- Cu3Au (111)/Hf-terminated HfB2 (0001): r2SCAN+rVV10 reversible work per unit area to separate the interface into two free surfaces 4.26 J/m^2, work of adhesion (limited to the metal's work of cohesion) 3.26 J/m^2, equilibrium wetting angle θeq 0 degrees, separation between the metal and substrate slabs 2.31 Å
- tetragonal Ba2HfS4 (001) on a cubic GaAs (100) substrate: r2SCAN+rVV10 with HSE06 band edges valence band offset of the film with respect to the substrate -2.05 eV, conduction band offset of the film with respect to the substrate -1.73 eV
- orthorhombic La3TaO7 (100) on a PbFCl-type NdSF (001) substrate: r2SCAN+rVV10 with HSE06 band edges (remark: 4f levels left out) valence band offset of the film with respect to the substrate -0.82 eV, conduction band offset of the film with respect to the substrate 2.06 eV
- film of Zr2Ga on H-terminated diamond (001): r2SCAN with HSE06 band edges (remark: this method failed its lab check) n-type SBH 4.78 eV, p-type SBH 0.52 eV
- monolayer PtTe2 on a Td-MoTe2 electrode: r2SCAN+rVV10 with HSE06 band edges (remark: this method failed a lab check: a barrier's change between two contacts, against spectra) n-type SBH 0.84 eV, p-type SBH -0.189 eV
- orthorhombic Sc2Se3 (001)/orthorhombic MoO3 (100) interface: r2SCAN+rVV10 work per unit area to separate the interface into two free surfaces 0.47 J/m^2, shortest nearest-neighbor distance across the interface 2.25 Å, potential step due to the interface dipole -1.04 eV
- W on H-terminated diamond(111): r2SCAN with HSE06 band edges (remark: this method failed its lab check) n-type SBH 4.78 eV, p-type SBH 0.52 eV
- Im-3m Fe(100) on Fm-3m NiO(100): r2SCAN+rVV10 with HSE06 band edges (remark: this method failed a lab check: a barrier's change between two metals on one substrate) n-type SBH 2.12 eV, p-type SBH 2.51 eV
- TiSi on Si(111), with segregated Sb: r2SCAN meta-GGA interface energy E_int 1.32 J/m^2
- cubic LaP (100)/cubic CdSe (100) interface: r2SCAN+rVV10 work per unit area to separate the interface into two free surfaces 0.97 J/m^2, shortest nearest-neighbor distance across the interface 2.58 Å, potential step due to the interface dipole -0.89 eV
- tetragonal AgAlS2 (110) on a tetragonal ZnGeP2 (110) substrate: r2SCAN+rVV10 (remark: not checked against measurements) valence band offset of the film with respect to the substrate -0.98 eV, conduction band offset of the film with respect to the substrate 0.14 eV
- hexagonal CdS (11-20) on a tetragonal Cu2ZnSiTe4 (110) substrate: r2SCAN+rVV10 with HSE06 band edges valence band offset of the film with respect to the substrate -1.26 eV, conduction band offset of the film with respect to the substrate 0.06 eV
- Ge/Si(110) heterojunction with O incorporated interstitially at the interface, 1.59×10¹⁴ per cm²: r2SCAN meta-GGA interface segregation energy E_seg with respect to bulk Si -0.03 eV, interface segregation energy E_seg with respect to bulk Ge -1.59 eV, partition energy ΔE_part (in Ge relative to in Si) 1.56 eV, band alignment shift δ(E_Ge − E_Si) 0.00 eV
- D0a Cu3Al (100)/trigonal La2O3 (0001) interface: r2SCAN+rVV10 (remark: this method failed a lab check: work of separation) work per unit area to separate the interface into two free surfaces 1.08 J/m^2
- monolayer α-In2Se3 (tetrahedral In down) on Nb(110): r2SCAN+rVV10 (remark: the sheet didn't stay whole) work of separation without relaxation 5.122 J/m^2, sheet-to-surface distance 1.947 Å, contact work function 4.702 eV, VL shift on addition of the two-dimensional layer 0.395 eV
- TaN (10-10) (P-6m2)/tetragonal ZnGeAs2 (100) interface: r2SCAN+rVV10 (remark: this method failed a lab check: work of separation) work per unit area to separate the interface into two free surfaces 0.68 J/m^2
- tetragonal Cu2ZnSiTe4 (001) with a cubic CoGa (110) overlayer: r2SCAN+rVV10 with HSE06 band edges (remark: this method failed a lab check: a barrier's change between two metals on one substrate) n-type SBH 0.15 eV, p-type SBH 0.73 eV
- Pnma ZrPtGe(100) on P-4m2 AlInP2(001) [zincblende (100)]: r2SCAN+rVV10 (remark: this method failed a lab check: work of separation) work per unit area to separate the interface into two free surfaces 2.76 J/m^2
- MgRh on SiGe(110): r2SCAN meta-GGA interface energy E_int -0.64 J/m^2
- film of NiZn on 4H-SiC (000-1): r2SCAN with HSE06 band edges (remark: this method failed its lab check) n-type SBH 1.08 eV, p-type SBH 2.05 eV
- Pt3Sn (111)/LaOCl (001): r2SCAN+rVV10 (remark: this method failed a lab check: a work of adhesion's change between two substrates) reversible work per unit area to separate the interface into two free surfaces 0.38 J/m^2, work of adhesion (limited to the metal's work of cohesion) 0.38 J/m^2, equilibrium wetting angle θeq 141 degrees
- tetragonal Tb2O2Te (103)/B3 BeTe (110) interface: r2SCAN+rVV10 work per unit area to separate the interface into two free surfaces 0.67 J/m^2, shortest nearest-neighbor distance across the interface 1.55 Å, potential step due to the interface dipole -1.11 eV
- monoclinic HfS3 (001) with a WC-type ZrTe (10-10) overlayer: r2SCAN+rVV10 with HSE06 band edges (remark: this method failed a lab check: a barrier's change between two metals on one substrate) n-type SBH 0.21 eV, p-type SBH 1.73 eV
- Co(0001) on WO3(−101) (monoclinic tungsten trioxide structure): r2SCAN+rVV10 separation between the metal and substrate slabs 1.37 Å
- chalcopyrite AgAlTe2 (101) with a monoclinic MoO2 (10-1) overlayer: r2SCAN+rVV10 with HSE06 band edges (remark: this method failed a lab check: a barrier's change between two metals on one substrate) n-type SBH 1.63 eV, p-type SBH 0.33 eV
- Pd (001)/tetragonal zirconia-type HfO2 (001): r2SCAN+rVV10 separation between the metal and substrate slabs 1.75 Å
- W5Si3-type V5Si3 (101)/cubic Cu3Au (111) interface: r2SCAN+rVV10 work per unit area to separate the interface into two free surfaces 3.29 J/m^2, shortest nearest-neighbor distance across the interface 2.37 Å, contact potential difference V_CPD -0.66 eV
- amorphous BeO on Ge: dielectric-dependent PBE0 (remark: a learned potential made the glass; this method failed its lab check) calculated gate dielectric bandgap 8.335 eV
- HfZn2 on ZnO(000-1): r2SCAN meta-GGA interface energy E_int -1.74 J/m^2
- hexagonal WC (10-10)/spinel ZnRh2O4 (110) interface: r2SCAN+rVV10 shortest nearest-neighbor distance across the interface 1.36 Å, potential step due to the interface dipole 0.65 eV
- PtTeSe on Mo0.25W0.75S2: HSE06 with r2SCAN's spin-orbit shift calculated band gap of the bottom layer 2.048 eV, calculated band gap of the top layer 1.131 eV
- oxygen at an interfacial interstitial position in the NiGe(001)/Ge(001) contact, 1.03×10¹⁴ per cm²: r2SCAN meta-GGA (remark: another sort of site lies lower; the Fermi level reaches a band edge; an idealized interface; this method failed its lab check) ΔφBn, doped minus clean interface -0.02 eV